Simulation summary

When InPd2Sr in P63/mmc (-1% uniaxial strain along [11-20]) is calculated with PET-OMat-S (machine-learned potential), the strain-induced change in total energy is 0.544 meV per atom and the uniaxial stress σ (positive in tension) is -0.737 GPa.

When BeZnGe2As4 in I-4 (+6.75% shear strain between [100] and [001]) is calculated with PET-MAD-S 1.6+D3(BJ) (machine-learned potential), the strain-induced change in total energy is 17.51 meV per atom and the shearing stress is 3.970 GPa.

When SSeZn2 in P3m1 (+1% biaxial strain in the (0001) plane, other dimensions held) is calculated with OFR2, the strain-induced change in total energy is 1.565 meV per atom and the mean in-plane stress σ∥ (positive = tensile) is 1.647 GPa.

We ran r2SCAN on MgPb2SSe2 in Imm2 (+1.5% uniaxial strain along [100]) and found that its strain-induced change in total energy is 1.327 meV per atom and its uniaxial stress σ (positive in tension) is 1.104 GPa.

When Ta2TiCo9 in P-3m1 (-1.5% biaxial strain in the (0001) plane) is calculated with EAM (force field), the strain-induced change in total energy is 6.789 meV per atom and the mean in-plane stress σ∥ (positive = tensile) is -6.024 GPa.

When 2H-AlCuO2 in P63/mmc (+1% biaxial strain in the (11-20) plane) is calculated with rigid-ion Morse (force field), the strain-induced change in total energy is 3.189 meV per atom and the mean in-plane stress σ∥ (positive = tensile) is 5.087 GPa.

When RhV8 in I4/mmm (+2.4% uniaxial strain along [001]) is calculated with PET-OMat-S (machine-learned potential), the strain-induced change in total energy is 4.181 meV per atom and the uniaxial stress σ (positive in tension) is 4.169 GPa.

We ran SevenNet-l3i5 (machine-learned potential) on AsCuNa2 in Cmcm (+1% uniaxial strain along [001]) and found that its strain-induced change in total energy is 0.232 meV per atom and its uniaxial stress σ (positive in tension) is 0.346 GPa.